Simulation summary

DFT (LDA) predicts that YGaAl2N4 in Cm has a volume of 12.2 Å^3/atom.